Calculated properties

r2SCAN+rVV10 run on W (110), bare, reaction Mo(CO)6 → Mo(CO)5* + CO* at a full inhibitor layer of butylamine (bound by BuNH2 → C4H10N* + ½ H2; 6.1 per nm²), less one molecule per cell,, simulation cell cross-section 1.48 nm² (remark: the inhibitors move aside, over an unknown barrier) finished: reacting Mo-C distance at the transition state = 3.32 Å, reacting Mo-W distance at the transition state = 3.11 Å, reacting C-W distance at the transition state = 2.01 Å
DFT (PBEsol) run on Ir_4 on the (101) face of α-cristobalite SiO₂, single silanol number 4.9 OH/nm², no reaction with the surface (remark: the same calculation in r2SCAN+rVV10 missed its lab check; may include a change of the surface itself; rests on an intact structure that is metastable against reacting with the surface; the flat form isn't level) finished: energy of the heaped or upright form less the flat-lying form = -0.28 eV
ωB97M-V//r2SCAN+rVV10 run on H₂O adsorbed on amorphous HfO₂ with 6.7 F per nm², adsorbed without dissociation, 0.84/nm² (remark: not checked against measurements; one small patch, and a learned potential made the glass; the surface is metastable, as it has a lower form; a bond of the surface opens) finished: adsorption energy (negative if bound) = -1.29 eV
r2SCAN ΔSCF on r2SCAN+rVV10 geometries run on bare, unpassivated (110) RuAl, O atom (bonded to Al and 2 Ru of the surface) of adsorbed atomic O, at a coverage of 1.00/nm² (remark: its lab check passed, but had no case like this) finished: core-level O 1s binding energy (from the Fermi level, calibrated to one measured line) = 529.81 eV
r2SCAN meta-GGA run on amorphous Ga-Zn oxide (Ga:Zn = 1:5), Zn atom (bonded to 4 O; 3.49 Å from the defect) at an O vacancy holding one H (charge +1; as H on metal; the missing O was bonded to 1 Ga and 3 Zn; nearest metals Zn at 1.5 Å, Zn at 2.1 Å, Zn at 2.1 Å, Ga at 2.4 Å and Zn at 3.4 Å) (remark: not checked against measurements; a learned potential made the glass; without the cell's charged background, about 0.2 eV higher per unit of positive charge; with the core hole its sign may differ) finished: initial-state Zn 1s binding-energy shift (relative to its element's mean in the defect-free film) = 0.89 eV, initial-state Zn 1s binding-energy shift (relative to the same atom without the defect) = 0.09 eV
transition-state theory on HSE06-D3(BJ)//r2SCAN+rVV10 run on clean GaP(110) slab, reaction SiH4(g) → SiH3* + H* (dissociative adsorption; SiH3 goes to the P atom and H to the Ga atom) at two bonded surface atoms (bare Ga and bare P), slab area 1.25 nm² per cell (remark: r2SCAN+rVV10 missed its lab check on barriers) finished: log10 of the rate of crossing the barrier in s⁻¹ (from the gas at 1 Torr, per free site, 400 °C) = -2.5, log10 of the rate of crossing the barrier in s⁻¹ (from the gas at 1 Torr, per free site, 550 °C) = -1.6, log10 of the rate of crossing the barrier in s⁻¹ (from the gas at 1 Torr, per free site, 700 °C) = -0.9, log10 of the rate constant of crossing the barrier in s⁻¹ (from the adsorbed state, 400 °C) = 3.5, log10 of the rate constant of crossing the barrier in s⁻¹ (from the adsorbed state, 550 °C) = 4.9, log10 of the rate constant of crossing the barrier in s⁻¹ (from the adsorbed state, 700 °C) = 5.8
r2SCAN+rVV10 run on antipolar orthorhombic HfO₂ (Pbca) with 6.25% of the cations replaced by Al and 3.12% of the anions by F, fully relaxed Hf₃₀Al₂O₆₂F₂ supercell, one special quasi-random structure finished: mean Bader charge of Al = 2.60 e, mean Bader charge of Hf = 2.73 e, mean Bader charge of O = -1.38 e, mean Bader charge of F = -0.87 e
r2SCAN+rVV10//rev-vdW-DF2 run on HCOOH(ads) → HCOO(ads) + H(ads) on Mo(110) at a CH₂CHCH₂ precoverage of 2.7 nm⁻², cell cross-section 1.12 nm^2 (remark: not checked against measurements) finished: reaction energy (each species adsorbed separately) = -1.65 eV
HSE06 on r2SCAN geometries run on low-density a-InGaZnO₄ model with ρ = 4.75 g·cm⁻³, O atom (bonded to 2 In and 1 Ga at 1.81 to 2.15 Å), non-defective cell, melt-quench realization 7 (remark: such values missed their lab check; a learned potential made the glass) finished: quadrupole coupling C_Q of ¹⁷O = -4.27 MHz
r2SCAN+rVV10//rev-vdW-DF2 run on CF3C(O)CC(CF3)O adsorbed on Rh(211) (remark: the same calculation in rev-vdW-DF2 missed its lab check; the slab's lower magnetic state isn't used) finished: formation energy (against H2O(g), CH4(g), HF(g) and H2(g)) = 9.10 eV
r2SCAN-D4/SMD//B3LYP-D4 with no outer waters run on the aqueous conversion of [Ni(C3H2O4)(OH)(H2O)3]⁻ (octahedral, triplet, ligand bound by 2 carboxyl O) to [Ni(C3H2O4)(OH)(H2O)4]⁻ (octahedral, triplet, ligand bound by 1 carboxyl O), balanced by liquid water; ligand, in any protonation state: malonate (remark: not checked against measurements) finished: standard Gibbs energy change at 25 °C = 6.9 kJ/mol
r2SCAN with a full core hole run on indium gallium oxide (amorphous, 1 In per 1 Ga), O atom (neighbours In at 2.09 Å (which has 5 O), In at 2.09 Å (5 O), In at 2.15 Å (6 O); 2.42 Å from the defect) at an O vacancy (charge +2; the missing O was bonded to 3 In and 1 Ga; nearest metals Ga at 2.0 Å, In at 2.3 Å, In at 2.5 Å, In at 2.7 Å and In at 3.3 Å) (remark: such values missed their lab check; a learned potential made the glass) finished: shift of the onset of the O K-edge absorption (relative to the same atom without the defect) = -0.27 eV, shift of the centroid of the O K-edge absorption (relative to the same atom without the defect) = -0.20 eV
a mean-field microkinetic model on r2SCAN+rVV10//rev-vdW-DF2 (worse than guessing on published processes) run on Ru thermal ALD on Ru(101̄5) with Ru(DMBD)(CO)₃ as the precursor and HCOOH as the co-reactant, doses: 10 Pa for 2 s then 100 Pa for 10 s, with 5 s purges, dmbd: 2,3-dimethylbutadiene (remark: this model missed its lab check; every site acts as a step edge in the model; the model has no sink for the precursor's carbon, so any that stays limits growth; no growth of Ru, with solid C favoured; that may be false, as this functional puts deposition too far uphill) finished: net Ru growth per cycle (100 °C) = 0.00 atoms/nm²
DFT (PBEsol) run on polar orthorhombic (Pca21) Hf₀.₅Zr₀.₅O₂ with Sc on 6.25% of the cation sites and F on 3.12% of the anion sites, σ = 0, Hf₁₅Zr₁₅Sc₂O₆₂F₂ SQS (one configuration), homogeneous P reversal through P4_2/nmc (remark: the same calculation in r2SCAN+rVV10 missed its lab check; real films switch at far lower fields) finished: intrinsic coercive field from the path's steepest slope (forward) = 14.4 MV/cm, intrinsic coercive field from the path's steepest slope (backward) = 13.3 MV/cm
optB88-vdW//rev-vdW-DF2 run on an adlayer of atomic B on Ni(111), 0.85 nm² cell (remark: not checked against measurements; the surface itself rearranges) finished: mean formation energy per adsorbate (7.1 per nm², against BH3(g) and H2(g)) = -1.22 eV
rev-vdW-DF2 run on AlCp adsorbed on Al-terminated θ-CuAl2(001) precovered with 10.9 Al per nm², cell cross-section 1.46 nm^2 (remark: this method missed its lab check on clean surfaces) finished: formation energy (against AlCp(g)) = -1.71 eV
HSE06 ΔSCF on r2SCAN geometries run on amorphous In-Zn oxide (In:Zn = 2:1), O atom (of a hydroxyl; neighbours Zn at 1.96 Å (which has 4 O), In at 2.30 Å (5 O), In at 2.49 Å (7 O); H at 0.984 Å; 0.98 Å from the defect) at interstitial H (charge -1; as a hydroxyl; nearest metals In at 2.3 Å, Zn at 2.3 Å, In at 2.4 Å, In at 2.5 Å and In at 2.9 Å) (remark: a learned potential made the glass; it may ionize in a larger cell; metals trap two of the electrons, and in HSE06 such forms are almost never as stable as charge +1; includes a lasting rearrangement of the glass; without the cell's charged background, about 0.2 eV higher per unit of positive charge) finished: core-level O 1s binding-energy shift (relative to its element's mean in the defect-free film) = 1.02 eV
r2SCAN+rVV10 run on a free-standing (100) film of 8 cation layers cut from rock salt (Fm-3m) MgO, 2×2 cell, with 1 H2O taken up on each face per 35 Å² cell (remark: not checked against measurements) finished: effective coordination number in cation layer 1 (counted from the surface, mean of both faces) = 5.2, effective coordination number in cation layer 2 (counted from the surface, mean of both faces) = 6.0, effective coordination number in cation layer 3 (counted from the surface, mean of both faces) = 6.0, effective coordination number in cation layer 4 (counted from the surface, mean of both faces) = 6.0
LAK on r2SCAN geometries run on indium gallium oxide (amorphous, 3 In per 1 Ga), O atom (bonded to 1 In and 2 Ga; 3.52 Å from the defect) at interstitial H (charge -1; as a hydroxyl; nearest metals Ga at 2.5 Å, Ga at 2.5 Å, In at 2.5 Å, In at 2.6 Å and In at 2.7 Å) (remark: such values missed their lab check; a learned potential made the glass; metals trap two of the electrons, and in HSE06 such forms are almost never as stable as charge +1) finished: quadrupole coupling C_Q of ¹⁷O = 4.31 MHz
rev-vdW-DF2 run on the reaction Al(CH3O)Cl* → AlCl* + CH3O* on Al-terminated Al3Ta(110) (remark: this method puts whole depositions too far uphill) finished: reaction energy (each species adsorbed separately) = 0.73 eV
r2SCAN+rVV10 run on CHF₃ on p(2×2)-O/Ir(111), 0.25 ML O in fcc hollows, adsorbed without dissociation, 0.98/nm² finished: net Bader charge on the adsorbate = -0.01 e, work function change on adsorption = -0.03 eV
r2SCAN meta-GGA run on sinoite (Si₂N₂O), oxygen divacancy, charge 0, atom: Si with 3 N at 1.75 to 1.76 Å, 1.4 Å from the defect (remark: the vacancy's electrons may be shared out unevenly) finished: Bader charge of Si (ground state) = 2.29 e, change in the Bader charge of Si (from the perfect crystal) = -0.84 e
HSE06 hybrid DFT run on alpha-Al₂O₃ (R3̄c), Al-site Ge, charge -2, spin 1/2, about C3 symmetry, nucleus: Al with 6 O at 1.87 to 2.06 Å, 2.94 Å from the atom with the most spin (remark: this charge is never the stable one; the isotropic part lacks core polarization) finished: isotropic ²⁷Al hyperfine coupling a = 39.6 MHz, axial ²⁷Al hyperfine coupling b (A∥ = a + 2b) = 5.27 MHz
ωB97M-V//r2SCAN+rVV10 run on hexafluorobutadiene adsorbed on bare monoclinic ZrO2(-111), adsorbed without dissociation, 0.75/nm² (remark: not checked against measurements; at best metastable, as a reacted form is lower in r2SCAN+rVV10) finished: adsorption energy (negative if bound) = -2.04 eV